DFT results

Calculations on a neutral Si vacancy (5-fold site) in tetragonal Ca$_{2}$MgPt$_{4}$Si$_{3}$ (P$\bar{4}$m2, No. 115) (30-atom cell) with r2SCAN yield a mean outward NN displacement Δr around the defect of 0.069 Å and a largest displacement of a host atom of 0.345 Å.
Calculations on Ir incorporated on the Pd sublattice (10-fold site) in monoclinic Ti$_{3}$Co$_{2}$Pd$_{2}$As$_{4}$ (Pm, No. 6) (1 in 6) with r²SCAN+SOC yield a density of electronic states g(E) within roughly 0.4 eV on either side of the Fermi level of 0.645 states/eV per atom.
With r2SCAN, we obtain for monoclinic Sn$_{3}$GeS$_{6}$SeTe (Cm, No. 8) a formation energy per atom of -0.3 eV per atom.
Calculations on a (0 0 1)-oriented monoclinic RhPt$_{8}$Al$_{2}$ surface (C2/m, No. 12) (17.7 Å film) with r2SCAN yield an E$_{vac}$ − E$_{F}$ of 4.8 eV.
With HSE06, we obtain for tetragonal Ba$_{2}$Au$_{4}$ZnGe$_{3}$ (P$\bar{4}$m2, No. 115) an incompressibility of 68 GPa.
Calculations on a (1 1 0)-oriented cubic YScPd$_{2}$ surface (Fm$\bar{3}$m, No. 225) (4.8 Å film) with vdW-DF3-opt1 yield an E$_{vac}$ − E$_{F}$ of 3.3 eV.
With r²SCAN+SOC, we obtain for the (110) surface of La2NSeF (C2/m) (11.4 Å film) an ionization energy of 4.7 eV.
With HSEsol, we obtain for a film, in (11$\bar{2}$0) orientation, of KZrTe$_{2}$ (about 8 Å thick (on the ordered crystal's own axes), with Na for the outermost K) a computed bandgap energy of 0.0 eV.